Computed values

NiAs-type BaO (P6$_{3}$/mmc) by DFT-PBEsol => electron effective mass 0.52 m_0; vs experimental value: BaO (phase not stated): electron mass = 0.86 m_e (500 to 700 K, polaron, Hall mobility)
Bi2 Ge2 Se5, two-dimensional (2D) nanosheet by TPSS => electron effective mass 0.12 m_0
Br5 Cl1 Rb2 Sn1 (I4mm) by SCAN+rVV10 => electron effective mass 0.34 m_0
Ag1 Ca2 Cl6 Li1 (R3), (0001) plane strained biaxially by +2%, remaining dimensions unchanged by AM05 => electron effective mass 0.53 m_0
C$_{7}$H$_{5}$BrO$_{2}$ (P2$_{1}$) by DFT (LDA) => electron effective mass 4.22 m_0
In2 Mg2 Se3 Te2 (P$\bar{3}$m1) by r2SCAN+D3(BJ) => electron effective mass 0.29 m_0
Ca1 Cl6 Cs1 Sb1 (P312) by revTPSS => electron effective mass 1.45 m_0
C$_{6}$H$_{9}$N$_{5}$Pd (P$\bar{1}$), under 4 GPa by TASK (remark: doubtful) => electron effective mass 4.11 m_0